Q: What does PBEsol on r²SCAN+rVV10 geometries give for a free-standing (011) film of 6 cation layers cut from polar orthorhombic (Pca21) ZrO2 (polar axis c, bare) (remark: not checked against measurements; it may have no barrier to the lower form; only metastable)?
A: The E_vac(P+ face) − E_vac(P− face) is -0.95 eV.